Computed values

| Crystal | Symmetry | System | Functional | Remark | Result |
|---|---|---|---|---|---|
| rutile TiO$_{2}$ | P4$_{2}$/mnm | manganese-for-titanium substitution, total spin moment of 4 μB in the -1 charge state and 5 μB in the -2 charge state | HSE06 | depends on the cell's size; such energies were too low in their lab check | Franck-Condon photoionization energy for electron release from charge -2 2.34 eV |
| bare Pd(111) | - | ordered monolayer of the amine C6H7N (R-NH2 → RNH2*, R = phenyl), 3.81 molecules per nm², 2 per cell | BEEF-vdW on rev-vdW-DF2 geometries | not checked against measurements; r2SCAN+rVV10's magnetism here may be an artefact | per-molecule reaction energy ΔE$_{r}$ (from the uncoated surface and gaseous reactant, ΔE$_{r}$ < 0 favorable) -0.63 eV; work function Φ of the uncoated substrate 5.47 eV |
| cubic Al$_{8}$SbAs$_{7}$ | F$\bar{4}$3m | copper-for-aluminum substitution, ordered alloy, 16e site, first shell of 3 As and 1 Sb atoms, mean neighbour distance 2.49 Å | r²SCAN | the spin is unsure | no. of unpaired e⁻ (charge 0) 2; no. of unpaired e⁻ (charge -1) 1; no. of unpaired e⁻ (charge -2) 0.0 |
| amorphous Ga-Zn oxide (Ga:Zn = 1:1) | - | O atom (bonded to 3 Ga and 1 Zn; to 2 Ga and 1 Zn without the defect; 2.95 Å from the defect) at interstitial H (charge -1; as a hydroxyl; nearest metals Zn at 2.2 Å, Zn at 2.4 Å, Ga at 2.5 Å, Ga at 3.0 Å and Ga at 3.0 Å) | r²SCAN | not checked against measurements; a learned potential made the glass; metals trap two of the electrons; includes a lasting rearrangement of the glass; without the cell's charged background, about 0.2 eV higher per unit of positive charge; with the core hole its sign may differ | initial-state O 1s binding energy relative to the average for oxygen in the defect-free film 0.19 eV; initial-state O 1s core-level shift (CLS) from the same atom's binding energy in the pristine structure 0.42 eV |